Within RPBE//rev-vdW-DF2, the elementary step SiCl3CH2CHCH2* → CH2CHCH2* + SiCl3* on Si-terminated IrSi(011) (b < a < c setting) (remark: not checked against measurements) is found to have a reaction energy (each species adsorbed separately) of -0.80 eV.
Within B2GP-PLYP-D3(BJ)//ωB97X-D3(BJ), the gas-phase dissociative electron attachment e⁻ + Ti(O)H → TiH⁻ + O (remark: not checked against measurements) is found to have a thermochemical threshold energy at 0 K of 6.54 eV.
Within DFT (LDA), rutile TiO2 with 1 Mg_Ti and 1 V_O per 16-f.u. cell (lowest-energy config. found, zero-stress cell, s.g. Cm, ideal-rutile axes a ≤ b, monodomain, const. strain, 0 K) (remark: the same calculation in r2SCAN+rVV10 missed its lab check; undoped rutile TiO2 comes out much too soft) is found to have a lowest principal static permittivity of 105, a middle principal static permittivity of 159 and a highest principal static permittivity of 285.
Tl at a substitutional site (TlSi) in diamond cubic silicon (q = -1, defect density 1×10²⁰ cm⁻³, without phonon-carrier scattering) was studied in PBEsol (partly with r²SCAN force constants) + T-matrix and Boltzmann transport (remark: the same calculation in r2SCAN missed its lab check on dopants that give free carriers), where its mean phonon-defect scattering rate from the force-constant change alone (1 THz) equals 0.041 ns⁻¹, its mean phonon-defect scattering rate from the force-constant change alone (1.5 THz) equals 0.22 ns⁻¹, its mean phonon-defect scattering rate from the force-constant change alone (2 THz) equals 0.91 ns⁻¹, its mean phonon-defect scattering rate from the force-constant change alone (3 THz) equals 90 ns⁻¹, its mean phonon-defect scattering rate from the force-constant change alone (4 THz) equals 92 ns⁻¹ and its mean phonon-defect scattering rate from the force-constant change alone (6 THz) equals 62 ns⁻¹.
the gas-phase dissociative electron attachment e⁻ + TiCl3(NEt2) → TiCl3⁻ + NEt2 was studied in ωB97M-V//ωB97X-D3(BJ) (remark: not checked against measurements), where its thermochemical threshold energy at 0 K equals 0.73 eV.
A Ga atom (bonded to 4 O; 2.55 Å from the defect) at interstitial H (charge -1; as H on metal; nearest metals Ga at 1.6 Å, Ga at 1.8 Å, Ga at 2.6 Å, Zn at 2.7 Å and Zn at 3.4 Å) in amorphous InGaZnO4 of low density (5.24 g/cm³) was studied in DFT-r2SCAN (remark: such values missed their lab check; a learned potential made the glass; usually not the lowest form at this charge; the sign means little, as η is near 1), where its quadrupole coupling C_Q of ⁷¹Ga equals 6.1 MHz and its field-gradient asymmetry η equals 0.92.
The K interstitial next to C at the O position (K(i)–C(O)) in alpha-quartz silica in P3221 (charge 0, C1 symmetry, local vibrational mode: the highest of 2, in a phonon gap) was studied in PBEsol at r²SCAN's lattice (remark: its lab check passed, but had no case like this), where its harmonic wavenumber equals 971 cm-1.
Within PBE0-D3(BJ)//ωB97X-D3(BJ), the gas-phase dissociative electron attachment e⁻ + Zr(NEtMe)3 → Zr(NEtMe)2 + NEtMe⁻ (remark: not checked against measurements; a ground state's spin is unsure) is found to have a thermochemical threshold energy at 0 K of 3.25 eV.
Interstitial H (charge 0; as H on metal; nearest metals Zn at 1.7 Å, Zn at 1.7 Å, Zn at 2.4 Å, Zn at 2.5 Å and Zn at 2.9 Å) in amorphous In-Zn-O with In:Zn = 1:5 was studied in HSE06 on r²SCAN geometries (remark: not checked against measurements; a learned potential made the glass; the structure isn't a minimum in HSE06; this form is never the stable one in HSE06), where its standard deviation of the whole ESR pattern from In, Ga and H hyperfine splittings equals 14.6 mT, its standard deviation of the whole ESR pattern from In, Ga and H hyperfine splittings (without the nucleus that adds most) equals 4.7 mT and its participation ratio of the spin (as a share of a cell of about 150 atoms) equals 0.054.
Within LDA on r²SCAN+rVV10 geometries, a free-standing (111) film of 5 cation layers cut from polar orthorhombic (Pca21) Hf0.5Zr0.5O2 (polar axis c, Hf and Zr in alternate planes, with 2 × (O replaced by NH) on each face per 45 Å² cell) (remark: not checked against measurements) is found to have an energy of the crystal that it was cut from relative to the bulk monoclinic (P21/c) phase of 43.3 meV per cation.
Within r²SCAN+rVV10+SOC, Al on S's site in free-standing monolayer 2H-MoS2 (remark: such values missed their lab check) is found to have a transition level above valence band (-1/-2) of 2.30 eV, a transition level below conduction band (-1/-2) of -0.57 eV and a transition level relative to the vacuum level (-1/-2) of -3.83 eV.
Within r²SCAN+rVV10 with PBEsol's Born charges and ε∞, rutile TiO2 with 2 Al_Ti and 1 V_O per 8-f.u. cell (lowest-energy ordering sampled, (101) thin film, biaxial misfit strain of -1%, P1 structure, undistorted rutile axes, clamped single domain at 0 K) (remark: this method missed its lab check; undoped rutile TiO2 comes out much too soft) is found to have a mean static permittivity of 41.5, a static permittivity normal to the film of 57.8, a static permittivity along a of 30.9, a static permittivity along b of 30.5 and a static permittivity along c of 63.0.
the reaction in which OH⁻ cleaves the B–F bond of [B(OH)F2-F]⁻ dissolved in water (explicit solvation by 3 further H2O, 1 mol dm⁻³ etchant, direct mechanism involving no adduct, as an alternative to the lowest route found) was studied in LC-ωPBE-D3(BJ)/SMD//B3LYP-D4 (remark: this method missed its lab check; continuum solvation is poor at so high a charge), where its Gibbs energy barrier at 25 °C (largest rise from the reactants or any minimum reached first) equals 141.9 kJ/mol.
the gas-phase reaction ZrCl(OH)2⁻ → ZrCl(OH) + OH⁻ was studied in ωB97M-V//ωB97X-D3(BJ) (remark: not checked against measurements; a ground state's spin is unsure), where its dissociation energy at 0 K equals 4.61 eV.
Within rev-vdW-DF2, c-C(CH2CH3)CH2CH2CHCH/Ru(10-15) is found to have a net Bader charge on the adsorbate of -0.26 e, a work function change on adsorption (one adsorbate per 1.35 nm²) of -0.67 eV and a highest harmonic wavenumber of the adsorbate of 3072 cm-1.
An F atom (bonded to C) of intact adsorbed CF on pristine NiAl (110) facet (at a coverage of 1.08/nm²) was studied in r²SCAN ΔSCF on r²SCAN+rVV10 geometries (remark: not checked against measurements; at best metastable, as a reacted form is lower), where its core-level F 1s binding-energy shift (relative to F bonded to H in gaseous HF, after adding the adsorbate-free surface's work function) equals -4.64 eV, its initial-state part of the F 1s shift (relative to F bonded to H in gaseous HF, after adding the adsorbate-free surface's work function) equals 0.67 eV and its final-state (screening) part of the F 1s shift (relative to F bonded to H in gaseous HF, after adding the adsorbate-free surface's work function) equals -5.31 eV.
Within ωB97M-V//ωB97X-D3(BJ), the gas-phase dissociation CF2=CFCH=CH2⁻ → CH2CHCCF2 + F⁻ (parent molecule: 1,1,2-trifluoro-1,3-butadiene) (remark: not checked against measurements) is found to have a dissociation energy at 0 K of 1.53 eV.
the β polymorph of Ga2O3 (C2/m) with 6.3×10²⁰ tin atoms per cm³ in place of 1.67% of its gallium atoms (neutral impurity under periodic boundary conditions, site surrounded by 6 O, site-symmetry group m (C_s), cell held at the undoped r2SCAN lattice, without spin-orbit coupling) was studied in LAK on r²SCAN geometries (remark: not checked against measurements), where its number of free electrons per dopant equals 1.
trimethylgallium, Ga(CH3)3, on bare Ta(110) (molecular adsorption, coverage 0.81 nm⁻²) was studied in r²SCAN+rVV10 (remark: at best metastable, as a reacted form is lower in r2SCAN+rVV10), where its net Bader charge on the adsorbate equals -0.81 e and its work function change on adsorption equals -0.64 eV.
Within r²SCAN+rVV10, Si0.5Ge0.5(100), with OH on each dimer's Si and H on its Ge, on alternate sides of the row, after replacing 1.6 OH per nm² by F (cell area 1.23 nm²) (remark: one random arrangement of the alloy; this method missed its lab check on level shifts) is found to have a shift of the vacuum level from the unmodified surface (against the potential deep in the slab) of 0.48 eV.
the aqueous reaction H8F2O5Si5 (SMILES F[Si]1(F)O[SiH2]O[SiH2]O[SiH2]O[SiH2]O1) + H2O → SiF2(OH)(OSiH2OSiH2OSiH2OSiH2OH) (1 M undissociated species in pure water, implicit solvent only) was studied in DLPNO-CCSD(T)/CBS//B3LYP-D4 plus ωB97M-V/SMD solvation (remark: checked against only a few measurements), where its Gibbs energy of reaction at 25 °C equals 27.0 kJ/mol.
Within RPBE ΔSCF on r²SCAN+rVV10 geometries, a C atom (in C8H8O2Ru; bonded to 2 H and 2 C; one of 2 alike) of reacted tricarbonyl(1,3-cyclohexadiene)ruthenium (split into C8H8O2Ru (on W) and CO (on W)) on bare W(110) (coverage 0.88 per nm²) (remark: its lab check passed, but had no case like this; other products may be lower; a charge-transfer final state, so the main line may lie higher) is found to have a core-level C 1s binding energy (from the Fermi level, calibrated to one measured line) of 284.57 eV.
Within scalar-relativistic r²SCAN, an isolated pair of neutral Ar and Ru atoms (lowest electronic state found, spin-unrestricted) is found to have a net number of unpaired spins (1.3 Å apart) of 2, a net number of unpaired spins (1.4 Å apart) of 2, a net number of unpaired spins (1.5 Å apart) of 2, a net number of unpaired spins (1.6 Å apart) of 2, a net number of unpaired spins (1.8 Å apart) of 2 and a net number of unpaired spins (2 Å apart) of 2.
Within rev-vdW-DF2, gaseous C24H54O3Si3 (SMILES CC(C)(C)[Si]1(C(C)(C)C)O[Si](C(C)(C)C)(C(C)(C)C)O[Si](C(C)(C)C)(C(C)(C)C)O1) (from the crystal with space group R-3c, 2 formula units per primitive cell) is found to have a dipole moment of 0.01 D, a mean Si-O bond length of 1.673 Å and a mean Si-C bond length of 1.924 Å.
the Σ5 (210)[001] symmetric tilt grain boundary in β-Sn was studied in DFT-PBEsol (remark: not checked against measurements), where its work of separation equals 1.00 J/m².
cyclo[C(CHCH3)CHCHCHCH]* + O* → cyclo[C(CHCH2)CHCHCHCH]* + OH* on Mo(110) was studied in RPBE//rev-vdW-DF2 (remark: not checked against measurements), where its reaction energy (each species adsorbed separately) equals 0.44 eV.
Within LAK + Boltzmann transport with a constant mean free path, ZrTi2O in Cmmm (r²SCAN geometry, c < a < b setting) (remark: not checked against measurements) is found to have a transverse orbital magnetoresistance Δρ/ρ (averaged over three axes, with field times mean free path at 100 T nm) of 1.0 %, a transverse orbital magnetoresistance Δρ/ρ (averaged over three axes, with field times mean free path at 1000 T nm) of 29 %, a longitudinal orbital magnetoresistance Δρ/ρ (averaged over three axes, with field times mean free path at 100 T nm) of 0.41 % and a longitudinal orbital magnetoresistance Δρ/ρ (averaged over three axes, with field times mean free path at 1000 T nm) of 14 %.
The Ti interstitial (Ti(i)) in FeSi-type ruthenium monosilicide in P213 was studied in DFT-HSE06 (remark: a lower state may be missing; the guest may have taken a host atom's site; a further charge may be stable; a charge may not be stable; this method missed its lab check), where its highest stable charge equals 2 e.
the reaction AlF2I* → AlF2* + I* on Al-terminated γ-TiAl(110) was studied in optB88-vdW//rev-vdW-DF2 (remark: the same calculation in rev-vdW-DF2 missed its lab check; the top lies below the separated reactants or products), where its activation barrier from the adsorbed reactant equals 0.27 eV and its energy of the transition state relative to the gas-phase reactant equals -2.04 eV.
Within DLPNO-CCSD(T)/CBS//B3LYP-D4 plus ωB97M-V/SMD solvation, the aqueous cleavage of the Si-C bond of Si(CH2SiH3)(OH)2-CH2SiH3 (a cluster model of SiC or SiCO) by acid hydrolysis with H3O⁺ (3 further explicit waters, etchant at 1 mol/L, direct path with no adduct) (remark: this method missed its lab check; the change with temperature is unreliable; a lower path may exist; probably too high, as the hydronium must stay beside the bond) is found to have a log10 of the Eyring rate per bond in s⁻¹ (80 °C, 1 mol/L of etchant) of -13.2 and a log10 of the Eyring rate per bond in s⁻¹ (160 °C, 1 mol/L of etchant) of -10.2.
the product complex of the gas-phase protolysis Co(acac)2 + HCl → Co(acac)Cl + Hacac (quartet; Hacac: acetylacetone (enol), acac: acetylacetonate) was studied in ωB97M-V//ωB97X-D3(BJ) (remark: not checked against measurements), where its enthalpy at 298 K relative to the separated reactants equals -54.5 kJ/mol.
The reaction N(surface) + 3 HBr(g) → 3 Br(surface) + NH3(g) on initially bare AlN(10-10), after replacing 4.3 N per nm² by 3 Br each (0.93 nm² cell) was studied in RPBE//r²SCAN+rVV10 (remark: not checked against measurements; a rebuilt layer, which a real surface needn't reach), where its mean reaction energy (from zero up to this coverage) equals -2.16 eV and its mean reaction energy (from 3.2 per nm² up to this coverage) equals -0.77 eV.